[DFT (r2SCAN)] Mg impurity at the Sigma 11 (113) symmetric tilt boundary about [1-10] in fcc Rh, substituting on the most compressed Rh site, one solute atom per 0.84 nm² (remark: this method missed its lab check): segregation energy from a substitutional site in bulk Rh (negative if bound) = 0.00 eV
[DFT-PBEsol] F at the Rh(111)/TiN(001) coincidence interface, one solute atom per 1.00 nm², matched at 16:11 surface cells, rotated by 4.3°, TiN strained by 2.4% and -0.8% (remark: not checked against measurements; an idealized interface, with no sites tried inside the TiN): segregation energy from a substitutional site in bulk Rh (negative if bound) (most stable site) = -2.58 eV